When a Zn atom (bonded to 4 O; 3.28 Å from the defect) at an O vacancy holding two H (charge +2; as one H on metal and a hydroxyl; the missing O was bonded to 2 In and 1 Zn; nearest metals In at 2.1 Å, Zn at 2.1 Å, In at 2.2 Å, Ga at 2.9 Å and Zn at 3.4 Å) in amorphous InGaZnO4 quenched at 3 K/ps is calculated with LAK on r²SCAN geometries (remark: such values missed their lab check; a learned potential made the glass; the sign means little, as η is near 1), the ⁶⁷Zn NMR quadrupolar coupling parameter C_Q is -21.1 MHz.
We ran HSE06 on r²SCAN geometries on a Zn atom (bonded to 4 O and 1 H; to 5 O without the defect; 2.01 Å from the defect) at an O vacancy holding one H (charge +1; as H on metal; the missing O was bonded to 1 In, 2 Ga and 1 Zn; nearest metals Ga at 1.8 Å, Zn at 2.0 Å, Ga at 2.3 Å, In at 2.6 Å and In at 3.3 Å) in a-In–Ga–Zn–O with cation ratio In:Ga:Zn = 2:1:3 (remark: such values missed their lab check; a learned potential made the glass) and found that its ⁶⁷Zn NMR quadrupolar coupling parameter C_Q is 16.7 MHz.
When a Zn atom (bonded to 4 O; 2.39 Å from the defect) at interstitial H (charge -1; as a hydroxyl; nearest metals Zn at 2.3 Å, Zn at 2.3 Å, Zn at 2.4 Å, Zn at 2.5 Å and Zn at 2.7 Å) in amorphous In-Zn-O with In:Zn = 1:3 is calculated with DFT (r2SCAN) (remark: such values missed their lab check; a learned potential made the glass; it may ionize in a larger cell; metals trap two of the electrons, and in HSE06 such forms are almost never as stable as charge +1; includes a lasting rearrangement of the glass), the ⁶⁷Zn NMR quadrupolar coupling parameter C_Q is 14.9 MHz and the EFG asymmetry parameter η is 0.80.
We ran DFT (r2SCAN) on a Zn atom (bonded to 5 O at 1.96 to 2.24 Å) in a-In–Ga–Zn–O with cation ratio In:Ga:Zn = 2:1:2 (melt-quench model no. 2, without defects) (remark: such values missed their lab check; a learned potential made the glass) and found that its ⁶⁷Zn NMR quadrupolar coupling parameter C_Q is -21.0 MHz and its EFG asymmetry parameter η is 0.40.
When a Zn atom (bonded to 4 O; 3.89 Å from the defect) at an O vacancy (charge +2; the missing O was bonded to 2 In and 1 Zn; nearest metals Zn at 2.0 Å, In at 2.4 Å, In at 2.5 Å, In at 3.4 Å and In at 3.5 Å) in a-In–Ga–Zn–O with cation ratio In:Ga:Zn = 5:1:3 is calculated with DFT (r2SCAN) (remark: such values missed their lab check; a learned potential made the glass), the ⁶⁷Zn NMR quadrupolar coupling parameter C_Q is 18.2 MHz and the EFG asymmetry parameter η is 0.60.
When a Zn atom (bonded to 4 O; 3.00 Å from the defect) at an O vacancy (charge 0; the missing O was bonded to 1 Ga and 2 Zn; nearest metals Ga at 1.6 Å, Zn at 1.6 Å, Zn at 2.8 Å, Zn at 3.0 Å and Zn at 3.3 Å) in amorphous In-Ga-Zn oxide (In:Ga:Zn = 2:1:1) is calculated with LAK on r²SCAN geometries (remark: such values missed their lab check; a learned potential made the glass), the ⁶⁷Zn NMR quadrupolar coupling parameter C_Q is -20.3 MHz.